formula  space group  case  method  remark  result
CoFe$_2$Ni  Fm-3m  at p = 6 GPa  PBEsol  -  DOS within ~0.2 eV of E$_F$ 1.415 states/eV per atom; spin polarization near the Fermi level -79.99 %; largest on-site spin moment 2.683 μ_B
AuCu$_3$Sb$_4$  P2/m  -  PW91  -  DOS within ~0.2 eV of E$_F$ 0.435 states/eV per atom
LiMg$_2$Pd  Fm-3m  in the Mg$_2$PtPd lattice  PBE  -  DOS within ~0.2 eV of E$_F$ 0.389 states/eV per atom; average Fermi velocity 8.437 10⁵ m/s
Al$_2$O$_6$PbTi  P-3m1  -  PBEsol  -  DOS within ~0.2 eV of E$_F$ 0.336 states/eV per atom; spin polarization near the Fermi level 47.13 %; largest on-site spin moment 0.199 μ_B
orthorhombic PtSi  Pnma  +2% uniaxial strain along [010], other dimensions held  PBEsol  -  DOS within ~0.2 eV of E$_F$ 0.229 states/eV per atom; elastic strain energy 5.050 meV/atom; longitudinal stress in uniaxial tension (+) or compression (−) 5.277 GPa
A15 Nb$_3$Rh  -  -1.6% (001) biaxial strain  PBEsol  -  DOS within ~0.2 eV of E$_F$ 0.796 states/eV per atom; elastic strain energy 14.48 meV/atom; average in-plane normal stress (+ tensile, − compressive) -8.031 GPa
CMo$_2$N$_4$Nb$_3$  Amm2  -  PBE  -  DOS within ~0.2 eV of E$_F$ 0.214 states/eV per atom
GaAg  Pm-3m  -  LDA  -  DOS within ~0.2 eV of E$_F$ 0.353 states/eV per atom; average Fermi velocity 11.40 10⁵ m/s; C11 85.48 GPa; C12 104.7 GPa; C44 2.16 GPa
Au2PbPAs  Amm2  -  PBE  -  DOS within ~0.2 eV of E$_F$ 0.356 states/eV per atom
SrBi3  Pm-3m  on the lattice of CaBi3  PBE  doubtful  DOS within ~0.2 eV of E$_F$ 0.470 states/eV per atom; average Fermi velocity 9.453 10⁵ m/s
MoRuTaW  F-43m  +2% (001) biaxial strain  LAK  -  DOS within ~0.2 eV of E$_F$ 0.650 states/eV per atom; average Fermi velocity 4.112 10⁵ m/s
Fe2Ni  P-3m1  -  r2SCAN  -  DOS within ~0.2 eV of E$_F$ 0.839 states/eV per atom; average Fermi velocity 3.508 10⁵ m/s; spin polarization near the Fermi level -68.94 %; largest on-site spin moment 2.776 μ_B
CGePb$_2$  P3m1  -  r2SCAN  -  DOS within ~0.2 eV of E$_F$ 0.309 states/eV per atom; average Fermi velocity 3.771 10⁵ m/s
MnP-type GeNi  -  -3.6% (001) biaxial strain  r2SCAN  -  DOS within ~0.2 eV of E$_F$ 0.333 states/eV per atom
ω-Nb  P6/mmm  -  PBE  doubtful: the average over energy may be far from the value at the Fermi level itself, and can even change the other way  DOS within ~0.2 eV of E$_F$ 0.994 states/eV per atom
Al$_2$NiW  Fm-3m  -  PBEsol  -  DOS within ~0.2 eV of E$_F$ 0.803 states/eV per atom; average Fermi velocity 4.026 10⁵ m/s
Al$_2$Ru  P-3m1  in the Al$_2$Cu lattice  PBEsol  -  DOS within ~0.2 eV of E$_F$ 0.579 states/eV per atom
GeNi$_2$Pt$_2$Si$_3$  P4mm  +1% (001) biaxial strain  PBE  -  DOS within ~0.2 eV of E$_F$ 0.277 states/eV per atom; elastic strain energy 2.041 meV/atom; average in-plane normal stress (+ tensile, − compressive) 2.363 GPa
NiPt$_2$RuSi$_4$  Pm  -  r2SCAN  doubtful: the cells may be in different spin or electronic states, so their differences needn't come from the stated change  DOS within ~0.2 eV of E$_F$ 0.261 states/eV per atom
Ag$_6$InSn  P4/mmm  -1.5% (001) biaxial strain  PBEsol  doubtful  DOS within ~0.2 eV of E$_F$ 0.348 states/eV per atom
CPb$_2$Si  Pmm2  under uniaxial strain of -3.6% in the [001] direction, other dimensions fixed  LDA  -  DOS within ~0.2 eV of E$_F$ 0.341 states/eV per atom; average Fermi velocity 9.116 10⁵ m/s
NbS$_2$Se$_2$W  P3m1  -  rSCAN  -  DOS within ~0.2 eV of E$_F$ 0.449 states/eV per atom
MnP-type CoP  -  -  PBE  -  DOS within ~0.2 eV of E$_F$ 0.511 states/eV per atom
Cl$_3$CsSc  P6$_3$/mmc  -  r2SCAN  -  DOS within ~0.2 eV of E$_F$ 0.385 states/eV per atom